Computed values

| formula | space group | method | remark | hole conductivity effective mass (directional harmonic mean) [m0] |
|---|---|---|---|---|
| C₆H₈F₄Hg₂N₂ | P1̄, triclinic | r2SCAN+D3(BJ) | doubtful | 1.795 |